First-principles data

With HSE06@PBE, we obtain for W2Mo2S7Se (space group P3m1) (+2% biaxial strain in the (0001) plane, other dimensions held) a theoretical minimum direct band gap of 1.340 eV. Calculations on Pb2TiNbO6 (space group P4/mmm) (+3% shear strain between [100] and [001]) with PBEsol yield a D(E) averaged from about 0.2 eV below to about 0.2 eV above EF of 0.239 states/eV per atom. With PBEsol, we obtain for Sn3Ge3Si2 (space group Pmm2) (+2% uniaxial strain along [010]) a cell parameter a of 4.172 angstrom, a b-axis length of 4.307 angstrom, a unit-cell parameter c of 11.82 angstrom, a mass per unit volume of 4.925 g cm⁻³, a mean nearest-neighbour (NN) spacing of 2.543 angstrom and a minimum first-shell distance around Si of 2.467 angstrom. Calculations on MgZn4O5 (space group C2/m) (-1.5% biaxial strain in the (001) plane, other dimensions held) with rigid-ion Morse (force field) yield an E(ε) − E(0) of 6.073 meV/atom and a mean biaxial stress (tension positive) of -7.407 GPa. Calculations on Li8WO6 (space group R-3) (+1.5% biaxial strain in the (0001) plane) with r2SCAN (remark: doubtful) yield a D(E) averaged from about 0.4 eV below to about 0.4 eV above EF of 0.441 states/eV per atom. With GFN1-xTB (tight binding), we obtain for In3PAs2 (space group P3m1) (+3% biaxial strain in the (0001) plane, other dimensions held) an E(ε) − E(0) of 18.63 meV/atom and a mean biaxial stress (tension positive) of 3.380 GPa. Calculations on ZrSn3O8 (space group P2) with PBE yield an E_f of -2.1 eV atom⁻¹. As measured, Bi (phase not stated) has a band gap of 0.8 eV (monolayer, planar honeycomb bonded to SiC(0001), topologically nontrivial gap). With WC, we obtain for simple cubic Bi (at 0.5 GPa) a theoretical energy gap of 0.0 eV. With PET-OMat-S (machine-learned potential), we obtain for Mo2CoNiSi8 (space group P2/m) an E_f of -0.2 eV atom⁻¹. Calculations on Pb2SeTe (space group P-4m2) with PBE yield a mass per unit volume of 5.738 g cm⁻³, a mean nearest-neighbour (NN) spacing of 3.037 angstrom, a cell parameter a of 5.033 angstrom, a unit-cell parameter c of 7.093 angstrom and a mean bond length between the Pb site and its 4 nearest neighbours of 3.081 angstrom. Calculations on Ca2TaTiO6 (space group Fm-3m) with PBE yield a DOS at the Fermi level of 0.207 states/eV per atom. With WC, we obtain for Fe2PBr (space group R-3m) (at 9 GPa) an avg. Fermi velocity vF of 1.865 10⁵ m/s and a largest local magnetic moment (spin contribution) of 0.946 Bohr magnetons. With MS2, we obtain for ZnSiN2 (space group R3m) (at 5 GPa) a cell volume per atom of 10 Å³ per atom. Calculations on Sc2YAlAs4 (space group Pmmm) (at 5 GPa) with RPBE yield a D(E) averaged from about 0.2 eV below to about 0.2 eV above EF of 0.123 states/eV per atom. With PBE, we obtain for CoRu2Si6 (space group P-3m1) an E_f of -0.3 eV atom⁻¹. Calculations on Al4C2Ge (space group R3m) (at 9 GPa) with PBE (remark: doubtful: the k-mesh, or the interpolation on it, may be too coarse) yield a DOS at the Fermi level of 0.353 states/eV per atom. Calculations on In2GaSb3 (space group Pm) (+1.5% uniaxial strain along [001]) with PBE yield a cell parameter a of 7.942 angstrom, a b-axis length of 4.577 angstrom, a unit-cell parameter c of 11.42 angstrom, a mass per unit volume of 5.316 g cm⁻³, a mean nearest-neighbour (NN) spacing of 2.783 angstrom and a minimum first-shell distance around In of 2.828 angstrom. Calculations on Hf3Pt (space group P63/mmc) with MACE-MPA-0 (machine-learned potential) yield a cell volume per atom of 20 Å³ per atom. With r2SCAN, we obtain for HfN (space group P63/mmc) a D(E) averaged from about 0.2 eV below to about 0.2 eV above EF of 0.260 states/eV per atom and an avg. Fermi velocity vF of 5.277 10⁵ m/s. With EAM (force field), we obtain for fluorite-type CuAl2 (space group Fm-3m) (remark: without LO-TO splitting) a highest optical phonon frequency at Γ of 234 cm^-1. Calculations on a 2D slab of MoS2 with PBE yield an ionization potential (IP) of 5.9 eV. With PET-OMat-S (machine-learned potential), we obtain for GaB3P4 (space group P-43m) (remark: without LO-TO splitting) a highest optical phonon frequency at Γ of 697 cm^-1. Calculations on half-Heusler TiPtGe (space group F-43m) with GLLB-SC yield a theoretical minimum direct band gap of 2.317 eV. When CoTe2 (Pnnm) is measured, the formation enthalpy is -19.5 kcal/mol, or -0.282 eV/atom (measured at 603-723 K, corrected to 298 K with estimated heat capacity change, emf cell). With rev-vdW-DF2, we obtain for CoTe2 (space group P63/mmc) an E_f of -0.1 eV atom⁻¹.